Simulation summary

ωB97M-V//r²SCAN+rVV10 predicts that the reaction O-H* + HfCp(NMe2)3 → O-Hf(C5H5)(NMe2)2* + HNMe2 (HfCp(NMe2)3 = (cyclopentadienyl)tris(dimethylamido)hafnium) at a full inhibitor layer of 1-octanethiol (bound by OctSH + OH* → C8H17S* + H2O; 4.2 per nm²), less one molecule per cell, on amorphous HfO2 film surface with an areal OH density of 6.7/nm² (1.19 nm² cell) (remark: not checked against measurements; a surface atom is drawn up, over an unknown barrier; one patch of a glass that a learned potential made; the top may be a constrained point on the way into the layer) has an apparent activation energy relative to the separated reactants of 1.09 eV and an ETS(inhibited) − ETS(uninhibited), each at its best site of 2.90 eV.
transition-state theory on rev-vdW-DF2//r²SCAN+rVV10 predicts that tricarbonyl(trimethylenemethane)ruthenium adsorbed on a full inhibitor layer of 1-hexene (bound by BuCHCH2 → C6H11* + ½ H2; 2.7 per nm²) on bare Cu(111) surface (1.48 nm² cell) (remark: not checked against measurements; with estimated vibrations) has an Arrhenius activation energy for molecular desorption (250 °C) of 0.52 eV, a lg(k_des/s⁻¹), molecular desorption, T = 150 °C of 11.3 and a lg(k_des/s⁻¹), molecular desorption, T = 250 °C of 12.5.
transition-state theory on r²SCAN+rVV10 predicts that the reaction [C4H9S]* + ZrCp(NMe2)3 → NMe2* + [C4H9S]Zr(C5H5)(NMe2)2 (ZrCp(NMe2)3 = (cyclopentadienyl)tris(dimethylamido)zirconium) at a full inhibitor layer of butanethiol (bound by BuSH → C4H9S* + ½ H2; 6.1 per nm²), less one molecule per cell, on bare W(110) surface (1.48 nm² cell, gas at 10 Pa) (remark: not checked against measurements; from a constrained structure, not a true saddle; the final products' energy is unknown; the reference layer relaxed to a lower form; with estimated vibrations) has a log10 of the net rate per site in s⁻¹ at 150 °C, for this reaction in the absence of competing ones of -73.8, a log10 of the net rate per site in s⁻¹ at 250 °C, for this reaction in the absence of competing ones of -61.1 and a log10 of the net rate per site in s⁻¹ at 350 °C, for this reaction in the absence of competing ones of -52.4.
transition-state theory on optB88-vdW//r²SCAN+rVV10 gives the reaction RuCp2 → C10H9Ru* + H* (by C-H scission; RuCp2 = bis(cyclopentadienyl)ruthenium) at a full inhibitor layer of ethanol (bound by EtOH → C2H5O* + ½ H2; 5.7 per nm²), less one molecule per cell, on bare Ru(0001) (1.57 nm² cell, gas at 10 Pa) (remark: not checked against measurements; from a constrained structure, not a true saddle; the inhibitors move aside, over an unknown barrier; the top may be a constrained point on the way into the layer; with estimated vibrations) a log10 of the rate constant from the adsorbed state in s⁻¹ at 250 °C of 7.4 and a log10 of the rate constant of the reverse reaction in s⁻¹ at 250 °C of 12.2.
transition-state theory on rev-vdW-DF2//r²SCAN+rVV10 predicts that the reaction [C2H5O]* + HfCl4 → Cl* + [C2H5O]HfCl3 at a full inhibitor layer of ethanol (bound by EtOH → C2H5O* + ½ H2; 6.7 per nm²) on clean (100)-oriented TiN surface (1.78 nm² cell, gas at 10 Pa) (remark: not checked against measurements; from a constrained structure, not a true saddle; in the adsorbed product the ligand only bridges to the surface; the constraint may raise the top; with estimated vibrations) has a log10 of the net rate per site in s⁻¹ at 150 °C, for this reaction in the absence of competing ones of -20.5, a log10 of the net rate per site in s⁻¹ at 250 °C, for this reaction in the absence of competing ones of -16.8 and a log10 of the net rate per site in s⁻¹ at 350 °C, for this reaction in the absence of competing ones of -14.2.
transition-state theory on HSE06-D3(BJ)//r²SCAN+rVV10 gives the reaction O-H* + Ru(EtCp)(dmpd) → O-Ru(EtCp)* + Hdmpd (Ru(EtCp)(dmpd) = (2,4-dimethylpentadienyl)(ethylcyclopentadienyl)ruthenium) at a full inhibitor layer of (dimethylamino)trimethylsilane (bound by SiMe3(NMe2) + H* → SiC3H9* + C2H7N; 2.8 per nm²), less one molecule per cell, on amorphous SiO2 with 4.1 OH per nm² (1.45 nm² cell, gas at 10 Pa) (remark: not checked against measurements; from a constrained structure, not a true saddle; one patch of a glass that a learned potential made; the slab has a lower form; the top may be a constrained point on the way into the layer; with estimated vibrations) a log10 of the net rate per site in s⁻¹ at 150 °C, for this reaction in the absence of competing ones of -16.2, a log10 of the net rate per site in s⁻¹ at 250 °C, for this reaction in the absence of competing ones of -13.5 and a log10 of the net rate per site in s⁻¹ at 350 °C, for this reaction in the absence of competing ones of -11.7.
rev-vdW-DF2//r²SCAN+rVV10 predicts that an inhibitor layer of aniline (bound by aniline → C6H6N* + H*, opening a bond of the surface) on Si0.5Ge0.5(100) with OH on each dimer's Si and H on its Ge, on alternate sides of the row (1.22 nm² cell) (remark: r2SCAN+rVV10 missed its lab check on layers' densities and losses; this layer may not form) has a differential reaction energy per molecule between coverages of 0 and 0.8 nm⁻² of -0.77 eV.
transition-state theory on r²SCAN+rVV10 predicts that the reaction [C6H13S]* + Mo(CO)6 → [C6H13S]Mo(CO)5* + CO at a full inhibitor layer of hexanethiol (bound by HexSH → C6H13S* + ½ H2; 5.9 per nm²) on bare Mo(110) surface (1.54 nm² cell, gas at 10 Pa) (remark: not checked against measurements; from a constrained structure, not a true saddle; the final products' energy is unknown; the top may be a constrained point on the way into the layer; with estimated vibrations) has a log10 of the net rate per site in s⁻¹ at 150 °C, for this reaction in the absence of competing ones of -67.4, a log10 of the net rate per site in s⁻¹ at 250 °C, for this reaction in the absence of competing ones of -55.2 and a log10 of the net rate per site in s⁻¹ at 350 °C, for this reaction in the absence of competing ones of -46.8.
transition-state theory on r²SCAN+rVV10 predicts that the reaction [C6H5FN]* + MoCl5 → Cl* + [C6H5FN]MoCl4 at a full inhibitor layer of FC6H4NH2 (bound by FC6H4NH2 + OH* → C6H5NF* + H2O; 3.6 per nm²) on amorphous Al2O3 film surface with an areal OH density of 7.2/nm² (1.11 nm² cell, gas at 10 Pa) (remark: not checked against measurements; from a constrained structure, not a true saddle; in the adsorbed product the ligand only bridges to the surface; one patch of a glass that a learned potential made; the adsorbed precursor is ionized, so this holds only at about one per cell; the constraint may raise the top; the slab has a lower form; with estimated vibrations) has a log10 of the net rate per site in s⁻¹ at 250 °C, for this reaction in the absence of competing ones of -7.8, a log10 of the net rate per site in s⁻¹ at 400 °C, for this reaction in the absence of competing ones of -6.6 and a log10 of the net rate per site in s⁻¹ at 550 °C, for this reaction in the absence of competing ones of -5.8.
transition-state theory on optB88-vdW//r²SCAN+rVV10 predicts that tetrakis(dimethylamido)hafnium adsorbed on (0001)-oriented β-Si3N4 surface functionalized with chlorine at 6.0 atoms/nm² and NH at 6.0 groups/nm² (1.50 nm² cell, gas at 10 Pa) (remark: not checked against measurements) has a log10 of the equilibrium fractional coverage by the intact molecule at 250 °C, ignoring reactions of -8.5.